Calculated properties

Q: What does ωB97M-V/SMD//B3LYP-D4 give for the first intermediate in the aqueous cleavage of the Si-N bond of SiF-NH at a corner of the cage Si4(NH)6, whose other corners bear H (a cluster model of silicon nitride) by F⁻ (3 further explicit waters, etchant at 1 mol/L, associative path; at this point: adduct)?
A: The Si-N Wiberg bond order (bond to the leaving group) is 0.58, the net atomic charge of the silicon centre from intrinsic atomic orbitals is 1.81 e and the intrinsic atomic orbital (IAO) charge of the departing nitrogen is -1.17 e.

Q: What does r2SCAN+rVV10//rev-vdW-DF2 give for the reaction H2* + Br* → HBr* + H* on Mo(110) precovered with 3.6 Br per nm² (cell cross-section 1.12 nm^2) (remark: the same calculation in rev-vdW-DF2 missed its lab check on clean surfaces' barriers; no saddle was found on the path)?
A: The E_max(proposed path) − ΣE(separately adsorbed reactants) is 1.99 eV and the energy at the proposed path's maximum minus that of the non-interacting adsorbed products is 0.59 eV.

Q: What does B2GP-PLYP-D3(BJ)//ωB97X-D3(BJ) give for the gas-phase dissociative electron attachment e⁻ + Zn(OH)(dmap) → Zn(OH)⁻ + dmap (dmap: 1-dimethylamino-2-propoxo) (remark: not checked against measurements)?
A: The minimum energy thermochemically required for the reaction at 0 K is 2.88 eV.

Q: What does r2SCAN with semicore states give for an O atom (bonded to 1 In and 2 Zn at 1.89 to 2.06 Å) in amorphous indium gallium zinc oxide with an atomic ratio of In:Ga:Zn = 3:1:2 (defect-free, melt-quenched sample 1) (remark: such values missed their lab check; a learned potential made the glass)?
A: The ¹⁷O quadrupole coupling constant (C_Q) is 4.50 MHz.

Q: What does r2SCAN give for the P21/c monoclinic phase of HfO2 with Gd dopants at 6.25% of cation sites and charge-neutralizing O vacancies at 1.56% of sites (lattice-matched to the polar phase's (001) plane under +1% biaxial strain, own minimum-energy orientation, cation disorder from a single Hf30Gd2O63 SQS) (remark: not checked against measurements; 4f levels left out)?
A: The calculated band-gap energy (counting any defect levels) is 4.42 eV.

Q: What does PBE0-D3(BJ)//ωB97X-D3(BJ) give for the gas-phase dissociation Rh(acac)(cod) → Rh(cod) + acac (acac: acetylacetonato, cod: 1,5-cyclooctadiene) (remark: not checked against measurements)?
A: The bond strength (BDE, 0 K) is 4.22 eV.

Task: estimate the r2SCAN+rVV10 on rev-vdW-DF2 geometries result for an ordered monolayer of the thiol C11H24S (R-SH → RS* + ½ H2, R = undecyl) on unmodified TiN (100) surface (molecular coverage 4.48 nm⁻², 2 per periodic cell) (remark: this kind of calculation missed its lab check; such changes were mostly too negative).
Answer: WF shift vs. uncoated substrate 1.09 eV

Q: What does r2SCAN+rVV10//rev-vdW-DF2 give for the reaction Al(CH3)2Cl* → Al(CH3)2* + Cl* on Ni(111) (remark: the same calculation in rev-vdW-DF2 missed its lab check; a bond is so stretched that an adsorbate may be little more than its pieces; a pose with a barely broken bond is lower; the path may not begin at the reactant's pose; it probably has a faster way to split)?
A: The ETS − EIS, with the adsorbed reactant as initial state is 0.00 eV.

Q: What does r2SCAN-D4//ωB97X-D3(BJ) give for the gas-phase dissociative ionization e⁻ + TaCl4(SMe) → TaCl4 + SMe⁺ + 2 e⁻ (remark: not checked against measurements)?
A: The minimum energy thermochemically required for the reaction at 0 K is 11.88 eV.

Q: What does r2SCAN + Boltzmann transport with a constant mean free path give for Cu2As (P4/nmm) (r2SCAN-relaxed structure) (remark: this method missed its lab check)?
A: The ordinary Hall coefficient for B ∥ a and ωcτ ≪ 1 at 295 K (RH < 0 for electrons) is 0.264 ×10⁻¹⁰ m³/C, the initial slope dρ_H/dB of the ordinary Hall resistivity at 295 K for B ∥ c (negative if electron-like) is 1.67 ×10⁻¹⁰ m³/C and the direction-averaged initial slope dρ_H/dB of the ordinary Hall resistivity at 295 K (negative if electron-like) is 0.733 ×10⁻¹⁰ m³/C.

Task: estimate the DD-PBE0 on HSE06 geometries result for O_i–P_Si in beta-trisilicon tetranitride (charge 0, spin 1/2, about Cs symmetry, nucleus: P with 1 O at 1.49 Å and 3 N at 1.66 to 1.69 Å, part of the defect, 3.0 Å from the atom with the most spin).
Answer: spin-up minus spin-down electron count in the atom's Voronoi cell -0.001 electrons

Q: What does r2SCAN on r2SCAN+rVV10 geometries give for a surface Si atom (bonded to 2 Co and 2 Si, and to N of the adsorbate; level with the adsorbate-free surface's top heavy atom; one of 2 alike) beside intact adsorbed NH on (111)-oriented CoSi2 with a bare surface ending in the atomic planes Si, Co, Si (adsorbed at an areal density of 0.91/nm²) (remark: a bond of the surface opens)?
A: The ground-state partial charge on Si from Bader analysis is 0.64 e and the Bader charge on Si in the core-hole state, including the charge of the hole is -0.14 e.

Task: estimate the scalar-relativistic LDA result for an isolated Ti⁰–Zr⁰ atom pair (lowest state identified, spin-unrestricted SCF) (remark: unlike r2SCAN's).
Answer: net number of unpaired spins at a separation of 1.6 Å 2

Q: What does HSE06-D3//r2SCAN+rVV10 give for SiH3(NiPr2) adsorbed on hydroxylated hexagonal La2O3(0001), with 10.0 OH per nm² (coverage 0.83 per nm², intact) (remark: not checked against measurements; one of several forms of this termination; the surface is metastable, as it has a lower form)?
A: The adsorption energy (negative if bound) is -1.26 eV.

Q: What does r2SCAN give for the point defect V_Hf in hafnon (hafnium orthosilicate) (N↑ − N↓ equivalent to 0 μB at q = 0 and 1 μB at q = -1) (remark: one charge is never the lowest (negative U); one vibration describes it poorly; such values missed their lab check)?
A: The effective phonon frequency ħΩ for charge state 0 in the 0/-1 configuration coordinate diagram is 86 meV, the electron–phonon coupling strength (Huang–Rhys factor) in charge state -1, from the geometry of charge state 0 is 140 and the effective phonon frequency ħΩ for charge state -1 in the 0/-1 configuration coordinate diagram is 28 meV.

Task: estimate the RPBE result for a single Ru adatom at a B step (with a triangular microfacet), with Sb in every third site of its edge, of Ru(0001) (remark: the adatom is metastable, as it's lower once it enters or rearranges the surface; functionals disagree on its spin; the added element's arrangement is assumed).
Answer: adatom energy at the step bottom relative to the terrace -0.406 eV

Task: estimate the LDA result for wurtzite-structure AlN containing 16.7 at.% magnesium and 8.33 at.% tantalum relative to total cations ((0001)-oriented film at -2% biaxial strain, single Al36Mg8Ta4N48 special quasirandom structure) (remark: not checked against measurements).
Answer: stiffened longitudinal acoustic velocity along c 9.17 km s⁻¹

Task: estimate the rev-vdW-DF2 result for a parallel bilayer of ZrS2 on H-MoTe2 sliding from AbA BcA to AbA CaB stacking (sites lettered from the bottom, anions in capitals, strained to a common lattice) (remark: not checked against measurements; rough, as the gap is nearly or fully closed).
Answer: Δ(V_vac,top − V_vac,bottom) 22.2 mV and out-of-plane 2D switchable polarisation (magnitude of ΔPz/2) 0.098 pC/m

Task: estimate the PW6B95-D3(BJ)//ωB97X-D3(BJ) result for the gas-phase reaction Al(CH3)3 + Si(NH2)(OSiH3)3 → Al(NHSi(OSiH3)3)(CH3)2 + CH4 (second reactant: a molecular model of an amino group on oxide; surface modeled: silicon oxynitride) (remark: not checked against measurements; the new group bends back onto the metal, which a surface may not allow).
Answer: molar reaction enthalpy ΔrH at T = 298 K -127.7 kJ mol⁻¹

Task: estimate the r2SCAN result for an O atom (bonded to 3 In and 1 Ga at 2.09 to 2.24 Å) in amorphous In-Ga oxide (In:Ga = 3:1) (defect-free, quenched sample 3) (remark: such values missed their lab check; a learned potential made the glass; the sign means little, as η is near 1).
Answer: ¹⁷O quadrupole coupling constant (C_Q) -1.75 MHz and ηQ 0.91

Task: estimate the r2SCAN result for F at an interstitial site in amorphous In-Zn oxide (In:Zn = 5:1 at. ratio) (defect charge -1, fluoride anion with In–F bonds of 2.21 Å, 2.32 Å and 2.36 Å) (remark: a learned potential made the glass).
Answer: highest harmonic vibrational frequency of the defect atoms (host fixed) 360 cm^-1 and Bader charge of that F -0.82 e

Q: What does HSE06 ΔSCF on r2SCAN geometries give for the nearest metal to an H on metal at an O vacancy holding one H (charge +1) in gallium zinc oxide (amorphous, 5 Ga per 1 Zn) (remark: not checked against measurements; a learned potential made the glass; some sites include a lasting rearrangement of the glass)?
A: The intersite spread in the chemical shift of the Ga 2p photoelectron binding energy (1σ, restricted to the 6 sites where that atom is Ga) is 0.21 eV.

Q: What does HSE06 on r2SCAN geometries give for an O atom (bonded to 2 In and 2 Zn at 2.05 to 2.13 Å) in InGaZnO4 quenched into the amorphous state at 270 K ps⁻¹ (defect-free, melt-quenched sample 5) (remark: such values missed their lab check; a learned potential made the glass)?
A: The ¹⁷O quadrupole coupling constant (C_Q) is 2.70 MHz.

Task: estimate the ωB97M-V/SMD//B3LYP-D4 with no outer waters result for the reaction [ZrCl(OH)3(H2O)2] (distorted octahedral, S = 0) → [ZrCl(OH)3(H2O)] (trigonal bipyramidal, S = 0) in water (balanced with H2O(l)) (remark: not checked against measurements).
Answer: standard Gibbs free energy change at 25 °C 27.2 kJ mol⁻¹